Simulation summary

Calculations on the reaction C4H11OSi* + H* → C4H12OSi at a full inhibitor layer of butylsilane (bound by SiH3(nBu) + H* → SiC4H11* + H2; 2.7 per nm²) on a-Al2O3 with an OH site density of 7.2 sites/nm² (in-plane cell area 1.11 nm²) with r2SCAN+rVV10 (remark: one patch of a glass that a learned potential made; the reference surface relaxed to a lower form; the slab has a lower form) yield a H–O separation at the saddle point for the bond that forms of 1.15 angstrom, a d_TS(O–H) of the bond cleaved in the reaction of 1.29 angstrom, a d_TS(O–Al) of the bond cleaved in the reaction of 1.97 angstrom, a lower bound on the imaginary frequency of the transition state of 804 cm⁻¹ and a ZPE correction to the barrier of -0.12 eV. Calculations on the open ledge with line direction [11-2] on the (111)-oriented surface of CoSi2 (fluorite structure, unreconstructed, terrace ending in a whole Si-Co-Si layer, one layer high, from the vicinal (375) surface with terraces 9.4 Å wide, second lowest-energy edge termination in PBEsol at midway chemical potentials, whose least coordinated atom is Si with 5 neighbours, stoichiometric, mean over the Si atoms with 6 neighbours within 2.76 Å) with DFT-PBEsol yield a z − z_bulk (z along the outward normal of the vicinal surface) of -0.16 angstrom and a mean signed deviation of bond lengths from their bulk values of -2.5 %. Calculations on a free-standing (001) film of 6 cation layers cut from polar orthorhombic (Pca21) ZrO2 (polar axis c, 1×2 cell, with 2 × (OH⁻ added on the positive face and H⁺ added on the negative face), doped with 1 Ge for Zr per 53 Å² cell, dopants in the outermost cation layer at the polarization's negative face) with r2SCAN+rVV10 (remark: not checked against measurements; sensitive to the arrangement of H; the k-mesh can miss a band edge) yield an ionisation potential at the positive polar surface of 6.76 eV, an ionization potential (IP) of the negative polar face of 6.83 eV, an electron affinity (positive polarization face) of 2.66 eV, a χ (P⁻ surface) of 2.73 eV and a calculated bandgap (counting any surface states) of 4.10 eV. Calculations on polar orthorhombic HfO2 containing Si on 12.5% of the cation sites in a planar arrangement, adjacent cation planes normal to the a axis being filled in turn (zero stress, Hf28Si4O64 supercell, lowest-energy unconstrained polarization switching path found for 32 formula units) with r2SCAN+rVV10 (remark: the saddle is unconfirmed) yield a volume per cation at the transition state of 33.49 Å3 and a calculated bandgap (at the transition state) of 4.65 eV. Calculations on the etch step CCl4(g) → CCl3 (near the surface, with no covalent bond to it) + Cl (on 1 Al) (CCl4 breaking its C-Cl bond) on adsorbate-free Al(111) (1.10 nm² slab cell) with RPBE//r2SCAN+rVV10 (remark: not checked against measurements; the path was followed in a higher electronic state) yield a reaction energy from the separated reactants to the product of -0.44 eV. With ωB97X-D3(BJ), we obtain for gaseous CoEt(CO)3 (name: tricarbonyl(ethyl)cobalt) a Hirshfeld charge on Co of -0.03 e, a q_Hirshfeld(Et) of 0.04 e, a Hirshfeld q_min(CO ligand) of -0.01 e and a Hirshfeld charge of the most positive CO ligand of 0.02 e. Calculations on the reaction O-H* + SiH3(NSi2H6) → O-SiH3* + disilazane on a-SiO2 with an OH site density of 4.1 sites/nm² (in-plane cell area 1.45 nm²) with optB88-vdW//r2SCAN+rVV10 (remark: r2SCAN+rVV10 missed its lab check on barriers; one patch of a glass that a learned potential made; the slab has a lower form) yield an E_TS − E_IS, with the adsorbed state as initial state (IS) of 0.63 eV and a saddle-point energy relative to the isolated reactants of -0.32 eV. Calculations on SiCl3CH3* → CH3* + SiCl3* on Cu(111) with RPBE//rev-vdW-DF2 (remark: a lower path, on which other bonds change too, may exist; only an estimate, as no saddle converged; further bonds break past the saddle; the reactant is unbound in this method, so this means little) yield an energy barrier for the surface reaction from the adsorbed initial state of 2.41 eV. With DFT-r2SCAN, we obtain for an In atom (bonded to 6 O; to 5 O without the defect; 3.99 Å from the defect) at an O vacancy (charge +2; the missing O was bonded to 2 In and 2 Zn; nearest metals In at 2.0 Å, Zn at 2.5 Å, In at 2.6 Å, Zn at 3.1 Å and Zn at 3.3 Å) in amorphous InGaZnO4 of low density (5.53 g/cm³) (remark: not checked against measurements; a learned potential made the glass; includes a lasting rearrangement of the glass; without the cell's charged background, about 0.2 eV higher per unit of positive charge; with the core hole its sign may differ) an initial-state In 1s core-level shift (CLS) from the mean In binding energy in the defect-free film of 0.39 eV and an initial-state In 1s core-level binding energy shift relative to the same atom in the defect-free structure of -0.39 eV. With CCSD(T)//ωB97X-D3(BJ), we obtain for the gas-phase electron-impact dissociative ionization e + La(SH)3 → La(SH)2⁺ + SH + 2e (remark: not checked against measurements) a thermochemical onset at 0 K of 9.68 eV. Calculations on CH2CHCH on the N/Ti-terminated (100) surface of TiN with optB88-vdW//rev-vdW-DF2 (remark: the same calculation in rev-vdW-DF2 missed its lab check) yield an energy of formation from CH4(g) and H2(g) of 3.74 eV. Calculations on gaseous SiF3(NCO) (name: trifluoro(isocyanato)silane) with ωB97X-D3(BJ) yield a distance from central Si to ligand F of 1.571 angstrom, a r(Si-N) of 1.673 angstrom, a θ_min(F–Si–F) of 108 deg, a widest F–Si–F angle of 109 deg, a smallest F–Si–N valence angle of 109 deg and a widest F–Si–N angle of 111 deg.